Simulation summary

crystal, space group, system, functional, remark, lowest optical phonon frequency at Γ (imaginary shown as negative) [cm-1]
C17H22B10, "P-1, #2", at 1.5 GPa, PET-OMAD-S+D3(BJ) (machine-learned potential), -, 46.55
ordered BeGe0.5Si0.5As2, "I-4, #82", -, PET-OMat-S (machine-learned potential), -, 110.4
TiWN, "P4/nmm, #129", -, PBEsol, -, 131.2
Pd7Al, "Fm-3m, #225", -, PBEsol, -, 65.48
La6InSn2, "P-62m, #189", -, PET-OMat-S (machine-learned potential), -, 31.89
DyPtPb, "F-43m, #216", -, MACE-MPA-0 (machine-learned potential), not the ground state, 84.98
ordered Pd2Ge0.5Si0.5, "P4/mmm, #123", -, PET-OMat-S (machine-learned potential), -, 102.4
EuLiTeF, P4/nmm, -, PBEsol, -, 68.33
Ga2AlBN4, P-6m2, -, SevenNet-0 (machine-learned potential), doubtful: it relaxed to a cell whose proportions differ from the given one's by over 8%, -394.3
SrCd2N2, "P-3m1, #164", -, PBEsol, -, 104.7
AlBN2, "R3m, #160", -, r2SCAN, -, 317.3
CsTaBr6, "C2/m, #12", -, PET-OMat-S (machine-learned potential), -, 19.00
ordered In0.3Ga0.3Al0.4P0.6As0.4, "Cm, #8", -, PET-OMat-S (machine-learned potential), -, 39.48
NiPd2Fe, "P4/mmm, #123", -, PBEsol, -, 133.1
ordered LaPt2Ga0.5Al1.5, "P-4m2, #115", -, PET-OMat-S (machine-learned potential), -, 52.78
Ti3VWN5, "R3m, #160", -, MACE-MPA-0 (machine-learned potential), -, 67.81
TiV2Co, Immm, -, MACE-MPA-0 (machine-learned potential), -, 133.2
Nd2FeCoO6, P4/mmm, -, PET-OMat-S (machine-learned potential), -, -63.59
TaWSSe3, "P-3m1, #164", -, HSE06+D3(BJ), -, 18.54
Tb3ZrAs4, Cmmm, -, PET-OMat-S (machine-learned potential), -, 77.99
WS2, -, "isolated sheet, +0.5% biaxial strain in its plane", Stillinger-Weber (force field), -, 276.7
Zr5Fe, C2/m, -, EAM (force field), -, 46.74
Ca8Co, Fm-3m, -, PET-OMat-S (machine-learned potential), -, 62.24
Pt2SeO, "P4/mmm, #123", -, MACE-MPA-0 (machine-learned potential), -, -312.6